compound, space group, theory, bulk modulus [GPa]
Y2MnAl3, "R-3m, No. 166", r2SCAN meta-GGA, 79
CaPdGa2, "Cmcm, No. 63", r²SCAN+rVV10, 75
Cs3ErTe3, "C2/m, No. 12", r2SCAN meta-GGA, 12
CuPtAsSe2, "Cmc2_1, No. 36", r²SCAN+rVV10, 111
Ti3Ni2Zn3, "P-62m, No. 189", r2SCAN meta-GGA, 137
Ca3Ag2Ga9, Pmmn, r2SCAN meta-GGA, 66
DyBiSe3, "R3m, No. 160", r²SCAN+rVV10, 35
Nb2Se, C2/m, r²SCAN+rVV10, 134
TiAu4, "I4/m, No. 87", r2SCAN meta-GGA, 158
La3BiTe2, Cmmm, r2SCAN meta-GGA, 56
K2NiF4-type Ba2RuO4, I4/mmm, r2SCAN meta-GGA, 120
ZrNb2SiC, "Cmcm, No. 63", r2SCAN meta-GGA, 204
Nd2ZnSi3, "Imm2, No. 44", r2SCAN meta-GGA, 90
Pd5Sn3, "Cmmm, No. 65", r2SCAN meta-GGA, 140
GdCl3, "Cmcm, No. 63", r2SCAN meta-GGA, 22
Nd2Fe4Ir13, "R3m, No. 160", r2SCAN meta-GGA, 240
YAg3Te3, "R-3, No. 148", r2SCAN meta-GGA, 40
Ca2Bi2Se5, "Pnma, No. 62", r²SCAN+rVV10, 39
Sc4GaTe, "Pnma, No. 62", r²SCAN+rVV10, 73
Ba3Ca4Au4, "Immm, No. 71", r²SCAN+rVV10, 33
Mg3Nb2O8, C2/c, r2SCAN meta-GGA, 135
TiVC2, "R-3m, No. 166", DFT (PBEsol), 299
Zr3OsO, "Cmcm, No. 63", r2SCAN meta-GGA, 174
Ca2Pd4As3, I-4m2, DFT (PBEsol), 100
LaB2O4F, Pbca, r2SCAN meta-GGA, 85
Mn3Al2B2, Cmmm, r2SCAN meta-GGA, 119
CdS2O6F2, "P-3, No. 147", r²SCAN+rVV10, 19
TiNb3O6, "R-3, No. 148", r²SCAN+rVV10, 168
ZnIn2SnSb4, "I-42m, No. 121", r²SCAN+rVV10, 48
Sc3Bi2Te, Cmcm, r²SCAN+rVV10, 67
LiLaPd2, "Pmmn, No. 59", r2SCAN meta-GGA, 68
HfZr3O, "R3, No. 146", r2SCAN meta-GGA, 132